HgClI (P21/m); LDA (remark: doubtful: it includes the strain energy of another functional's geometry); energy of formation: -0.70 eV per atom
MnCo4Ge6 (I-42m); SevenNet-l3i5 (machine-learned potential); energy of formation: -0.19 eV per atom
Pt6HfGe4 (P-6m2); HSE; energy of formation: -0.65 eV per atom
VFe3 (Pm-3n); r²SCAN (remark: doubtful); energy of formation: -0.04 eV per atom
LaCdGeI (R-3m); PET-OMat-S+D3(BJ) (machine-learned potential); energy of formation: -0.97 eV per atom
Co2Cu3 (R-3m); r2SCAN+rVV10 (remark: doubtful: it includes the strain energy of another functional's geometry); energy of formation: 0.05 eV per atom
Hf2ZrGe2 (P4/mbm); SG4; energy of formation: -0.85 eV per atom
Ti2TaNbNi2Ga10 (I4/mmm); GGA-PBEsol; energy of formation: -0.26 eV per atom